We ran revPBE on the $\mathrm{Ga_{Ge}}$ defect in GeSi$_2$C$_2$Sn [I-4m2] (on 1 of 5 sublattice sites) (remark: doubtful: it includes the strain energy of another functional's geometry) and found that its substitution energy is 0.29 eV.